DFT results

- monoclinic FePt5 (#12): PBEsol (remark: doubtful: the run may have ended in a false, metastable or unconverged electronic or spin state) mean distance from the Fe site to its 12 nearest neighbours 2.679 Å